Simulation summary

Crystal & Space group & Case & Method & Remark & Result \\
\hline
Ti$_2$Ge & P4/nmm, tetragonal & Mn-for-Ti substitution (Mn$_{\mathrm{Ti}}$) (5-fold site), 1 in 16 & HSE06 & - & maximum site-projected spin moment 4.223 μ_B \\
MgLa2GeO6 & R-3 & C substituting for O, 16.7% C & HSE06 & doubtful & maximum site-projected spin moment 1.051 μ_B \\
NpOSe & P4/nmm & - & r2SCAN+SOC & - & maximum site-projected spin moment 3.017 μ_B; max. abs. orbital moment on a single atom 2.445 μ_B \\
Na$_3$CrH$_6$ & R-3, rhombohedral & - & PBEsol & - & maximum site-projected spin moment 2.192 μ_B \\
NaFeO6I & P312 & (11-20) surface, 7.5 Å film & PBEsol+U & - & maximum site-projected spin moment 4.101 μ_B \\
MoSn$_2$O$_6$(001) slab & P4$_2$/mnm, tetragonal & 14.6 Å film & HSE06 & - & maximum site-projected spin moment 1.263 μ_B \\
HfSi$_2$C$_3$ & P3m1, trigonal & Ta-for-Si substitution (Ta$_{\mathrm{Si}}$) (site 3 of 4), 1 in 16 & r2SCAN & doubtful: the result may have an error that comes from the set-up or the analysis & maximum site-projected spin moment 0.066 μ_B \\
YNiF$_5$(110) slab & C2/c, monoclinic & 10.1 Å film & r2SCAN+rVV10 & not the ground state & maximum site-projected spin moment 1.745 μ_B \\
Na$_3$LiNpO$_5$ & Cm, monoclinic & - & HSE06 & - & maximum site-projected spin moment 1.230 μ_B \\
indium gallium zinc oxide & R3m, rhombohedral & Re-for-Ga substitution (Re$_{\mathrm{Ga}}$), 1 in 4 & PBEsol & doubtful: differences from other cells or methods may come from unequal k-meshes, smearings or other settings & maximum site-projected spin moment 1.834 μ_B \\
Rb$_2$MnCu$_2$Te$_4$ & C2/m, monoclinic & - & HSE06 & - & maximum site-projected spin moment 4.341 μ_B \\
LiPVO$_4$F & P-1, triclinic & Mo-for-vanadium substitution (Mo$_{\mathrm{V}}$) (site 1 of 2), 25% Mo & TASK & doubtful: differences from other cells or methods may come from unequal k-meshes, smearings or other settings & maximum site-projected spin moment 2.654 μ_B \\
M'-type gadolinium orthotantalate & - & - & PBEsol+SOC & - & maximum site-projected spin moment 6.742 μ_B; max. abs. orbital moment on a single atom 0.015 μ_B \\
9M-barium iridium trioxide & - & - & HSE06 & - & maximum site-projected spin moment 0.661 μ_B \\
NpO2 & Fm-3m & (110) surface, 5.6 Å film & PBEsol+U & - & maximum site-projected spin moment 3.139 μ_B \\
inverse Heusler Fe2CoSi & F-43m & (110) surface, 7.8 Å film & r2SCAN & - & maximum site-projected spin moment 2.992 μ_B \\
CsFeGaF$_6$ & P312, trigonal & - & r2SCAN+rVV10 & - & maximum site-projected spin moment 3.606 μ_B \\
TiHf2NbO8 & Cmmm & neutral O vacancy (next to 2 Hf and 1 Nb), 24-atom cell & AM05 & doubtful: the cell's symmetry or starting geometry may have kept it from a lower structure & maximum site-projected spin moment 0.639 μ_B \\
Mn$_4$ZnGaC$_2$ & P-6m2, hexagonal & neutral Mn-on-Ga antisite (Mn$_{\mathrm{Ga}}$), 32-atom cell & r2SCAN & doubtful & maximum site-projected spin moment 3.957 μ_B \\
TiRhCoSn & F-43m, cubic & - & HSE06 & not the ground state & maximum site-projected spin moment 1.822 μ_B \\
AgMn$_2$AsTe$_4$ & I-42m, tetragonal & - & AM05 & not the ground state & maximum site-projected spin moment 4.472 μ_B \\
lithium superoxide & P2$_1$/c, monoclinic & F-for-O substitution (F$_{\mathrm{O}}$) (4-fold site), 1 in 32 & DD-RSH-CAM & - & maximum site-projected spin moment 0.461 μ_B \\
CrSi$_4$P$_4$ & P1, triclinic & - & HSE06 & - & maximum site-projected spin moment 2.371 μ_B \\
Sc2IrBiO8 & Cmmm & neutral O vacancy (next to 1 Bi, 1 Ir and 1 Sc), 24-atom cell & r2SCAN & not the ground state & maximum site-projected spin moment 0.948 μ_B \\